Within HSE06, Cs2CaMgBi2 in P-4m2 is found to have a computed least direct gap of 1.33 eV, a computed band gap with spin-orbit coupling of 0.70 eV and a computed least direct gap with spin-orbit coupling of 0.82 eV.
Within HSE06, CsOsHBr6 in P-1 is found to have a computed least direct gap of 1.43 eV.
lead manganese fluoride (Pb2MnF11) in Ibam, orthorhombic was studied in r2SCAN, where its sizes of spin moments (with spin-orbit coupling, Mn) equals 3.19 μB.
Within r²SCAN + SOC, ordered Mg0.9375Zn0.0625O in P4/mmm, tetragonal is found to have a valence spin splitting of 0.00 meV, a valence spin splitting coefficient α of 0.00 eV Å, a conduction spin splitting of 0.00 meV and a conduction spin splitting coefficient α of 0.00 eV Å.
Y3Co8Ni in R-3m was studied in r2SCAN, where its states at the Fermi level per eV per atom of its element (Y 4d) equals 0.44, its states at the Fermi level per eV per atom of its element (Co 3d) equals 0.83 and its states at the Fermi level per eV per atom of its element (Ni 3d) equals 0.61.
PdGa5 intermetallic in P2_1/m, monoclinic was studied in r2SCAN, where its nearest neighbours (Pd–Ga) equals 2.53 Å and its nearest neighbours (Ga–Ga) equals 2.55 Å.
CmPt2 in Fd-3m, cubic was studied in r2SCAN, where its states at the Fermi level per eV per atom of its element (Cm 6d) equals 0.34, its states at the Fermi level per eV per atom of its element (Cm 5f) equals 0.097 and its states at the Fermi level per eV per atom of its element (Pt 5d) equals 0.19.
Within r²SCAN+rVV10 shifted to the HSE06 gap, ordered Cs0.5Rb0.5InI4 in R-3, rhombohedral is found to have a refractive index at 589 nm (across c) of 2.03 and a refractive index at 589 nm (along c) of 1.99.
C22H24La2O16 in P-1, triclinic was studied in r²SCAN+rVV10, where its elastic constant (C24) equals 0.7 GPa, its elastic constant (C25) equals -0.5 GPa, its elastic constant (C26) equals 7.8 GPa, its elastic constant (C34) equals -7.1 GPa, its elastic constant (C35) equals -0.7 GPa and its elastic constant (C36) equals 1.8 GPa.
Zr4RhCu3 intermetallic in R-3m, rhombohedral was studied in r2SCAN, where its nearest neighbours (Zr–Cu) equals 2.74 Å and its nearest neighbours (Zr–Rh) equals 2.81 Å.
sodium mercury gallium bromide (NaHgGaBr4) in C2/m, monoclinic was studied in r²SCAN+rVV10, where its volume equals 32.6 Å³/atom.
lithium thorium silicide (LiTh2Si2) in P4/mbm, tetragonal was studied in r2SCAN, where its states at the Fermi level per eV per atom of its element (Th 6d) equals 0.30, its states at the Fermi level per eV per atom of its element (Th 5f) equals 0.11 and its states at the Fermi level per eV per atom of its element (Si 3p) equals 0.064.
Within r²SCAN shifted to the HSE06 gap, barium scandium oxide (Ba2Sc2O5) in P4/mmm, tetragonal is found to have an onset of direct absorption at 1 per μm of 4.01 eV, a computed onset above band gap of 1.06 eV, an onset of direct absorption at 10 per μm of 5.45 eV, a direct absorption at 589 nm of 0.00 per μm and an efficiency of an ideal solar cell 0.5 μm thick by direct absorption of 0.1 %.
Within r²SCAN+rVV10, Ga2SnBi2 in I4/mmm is found to have a reflectance (450 nm) of 76 %, a reflectance (550 nm) of 83 %, a reflectance (633 nm) of 83 % and a reflectance (650 nm) of 83 %.
Within r2SCAN, silver americium sulfide (Ag3AmS3) in R-3, rhombohedral is found to have a site moments (Am) of 6.00 μB and a site moments (S) of -0.09 μB.
Within r2SCAN, sodium molybdenum hydride (Na3MoH8) in I-42m, tetragonal is found to have a field gradient Vzz (Mo) of -6.07 ×10²¹ V/m², a field gradient's asymmetry (Mo) of 0.00, a quadrupole coupling size (Mo) of 3.23 MHz and a highest NQR line (Mo) of 0.969 MHz.
FeH2Br5 in P2_1/m, monoclinic was studied in r²SCAN+U+rVV10, where its computed band gap equals 1.68 eV.
Within r2SCAN, K2Cu2HfSe4 in C2/m is found to have a volume of 23.2 Å³/atom.
calcium rhodium arsenide (CaRhAs2) in I4/mmm, tetragonal was studied in r2SCAN, where its wavelength (dip in reflectance) equals 580 nm and its reflectance (dip in reflectance) equals 47 %.
Within r2SCAN, tungsten molybdenum manganese boride (W2MoMn5B2) in P4/mbm, tetragonal is found to have a computed band gap with spin-orbit coupling of 0.00 eV.
Os2O5 in C2/c was studied in r2SCAN, where its energy above hull equals 0.0 meV/atom, its cohesive energy equals 5.44 eV/atom, its density equals 10.05 g/cm³ and its formation energy with spin-orbit coupling equals -1.095 eV/atom.
MgMnSc4S8 in R3m was studied in r2SCAN, where its net magnetic moment equals 0.00 μB/atom.
Sr2Ir2Zn intermetallic in Immm, orthorhombic was studied in r2SCAN, where its width of hyperbolic range equals 0.00 eV and its mean interband ε2 from 800 to 2500 nm equals 20.
SrZnPdF6 in P312 was studied in r2SCAN, where its bulk over shear modulus equals 3.25, its longitudinal sound speed equals 4.68 km/s, its transverse sound speed equals 2.19 km/s, its mean sound speed equals 2.46 km/s, its Debye temperature equals 297 K and its minimum lattice thermal conductivity equals 0.83 W/(m K).